Computed values

DFT-r2SCAN predicts that monoclinic ordered Mg0.75Cd0.25O (C2/m, #12) (on the lattice of Mg3ZnO4) has a mean nearest-neighbour distance of 2.051 angstrom and a mean bond length between the Cd site and its 6 nearest neighbours of 2.223 angstrom. DFT-r2SCAN predicts that orthorhombic Nb2V3Zn (Amm2, #38) has an electronic DOS in a window of about ±0.4 eV centered on the Fermi energy of 1.084 states/eV per atom, a maximum zone-centre vibrational frequency of the computational cell of 286.8 cm⁻¹ and an E_mix (ref. V5Zn and Nb5Zn, both Cmmm) of 44.66 meV per atom. HSEsol gives cubic TiV4W (F-43m, #216) (+2% biaxial strain in the (001) plane) a calculated VBM–CBM gap of 0.0 eV. DFT-PBEsol gives hexagonal ScS (P-6m2, #187) (on the lattice of ScSe) an electronic DOS in a window of about ±0.2 eV centered on the Fermi energy of 1.450 states/eV per atom, a Fermi velocity averaged over the Fermi surface of 2.087 10⁵ m/s, an isotropically averaged Drude plasma energy of 3.560 eV, an ab-plane unscreened plasma frequency of 3.714 eV, an intraband plasma frequency ωp (E ∥ c) of 3.231 eV and a directionally averaged resistivity–mean free path product of 10.20 10⁻¹⁶ Ω m². DFT-HSE06 gives rhombohedral NaAlSn2O6 (R3, #146) a volume per atom of 11 Å3/atom. DFT-HSE06 predicts that tetragonal NbRuCo2 (P4/mmm, #123) (remark: without LO-TO splitting) has an ω_max(Γ) of 254 cm⁻¹. DFT-PBEsol predicts that monoclinic ordered AuBS0.5TeSe0.5 (C2, #5) has an electron effective mass of 0.21 m_e. DFT-PBEsol predicts that orthorhombic YZn2AlGa (F222, #22) has a volume per atom of 18 Å3/atom.